pristine W(110), ordered monolayer of the phosphonic acid C12H27O3P (R-PO(OH)2 → RPO3H* + ½ H2, R = dodecyl), 2-molecule cell, 4.04 molecules/nm² / optB88-vdW on rev-vdW-DF2 geometries (remark: not checked against measurements) / SAM formation energy per molecule vs the unfunctionalized surface and gas-phase precursor (negative if exothermic): -4.12 eV
InGaZnO4 [P2/m], vanadium (V, which isn't a vacancy) on Ga's site, Ga and Zn ordered in rows, charge +1, spin 1/2, about Cs symmetry, nucleus: O with 1 V at 1.92 Å and 3 In at 2.21 to 2.29 Å, 1.92 Å from the atom with the most spin / r2SCAN on HSE06 geometries (remark: in a test radical the isotropic part was over 25% off the all-electron value) / ¹⁷O Fermi contact term: -0.91 MHz / anisotropic ¹⁷O hyperfine coupling constant b (A∥ = a + 2b): -4.14 MHz
second transition state in the aqueous cleavage of the Si-O bond of SiF3-OSi(CH3)3 (a cluster model of a silylated oxide or low-k film) by water, 3 further explicit waters, in pure water, associative path; at this point: Si-O breaks and H transfer / ωB97M-V/SMD//B3LYP-D4 / WBI of the Si–O bond to the leaving group: 0.67 / IAO-derived charge of the silicon center: 1.99 e / IAO charge on the leaving O: -1.00 e
isolated neutral F–Zr diatomic system, lowest electronic state found, head-on collision, vs. center-of-mass energy / scalar-relativistic LDA (remark: not checked against measurements) / r_min at 1 eV: 1.341 Å / r_min at 3 eV: 1.306 Å / r_min at 10 eV: 1.215 Å / r_min at 30 eV: 1.062 Å / r_min at 100 eV: 0.850 Å / r_min at 300 eV: 0.658 Å
β-Ga₂O₃ (space group C2/m) doped with 1.6×10²¹ cm⁻³ Zr (4.17% substitution on the Ga sublattice), charge-neutral periodic doping, site bonded to 6 oxygen atoms, cell fixed to the undoped r2SCAN lattice, dopant site symmetry m, no spin-orbit interaction / r²SCAN (remark: the same calculation in HSE06 missed its lab check) / Fermi energy referenced to the VBM: 4.407 eV / absorption-edge blueshift: 1.455 eV / electron optical effective mass: 0.492 m₀ / bare free-carrier plasmon energy: 2.11 eV
gas-phase ion-pair formation e⁻ + GeMe3(vinyl) → GeMe3⁺ + C2H3⁻ + e⁻ / B2GP-PLYP-D3(BJ)//ωB97X-D3(BJ) (remark: not checked against measurements) / thermochemical onset at 0 K: 9.45 eV
the Σ11 (995)/(-3 -3 13)[1-10] asymmetric tilt grain boundary in fcc Al / LAK + Landauer transport (remark: the same calculation in r2SCAN missed its lab check; a lower structure may exist) / area-normalized resistance: 0.418 fΩ m² / average electron reflection coefficient, incident from the (995) grain: 35.1 % / average electron reflection coefficient, incident from the (3̄ 3̄ 13) grain: 38.4 % / Landauer conductance per unit area: 0.8792 ×10¹⁵ S/m²
isolated neutral Tl–Pb diatomic system, lowest-energy electronic solution found, classical scattering integral over the repulsive part of the pair potential, energy as ECM / scalar-relativistic LDA (remark: not checked against measurements) / momentum-transfer cross section at 100 eV: 6.26 Å² / momentum-transfer cross section at 300 eV: 4.22 Å² / momentum-transfer cross section at 1000 eV: 2.51 Å² / momentum-transfer cross section at 3000 eV: 1.44 Å²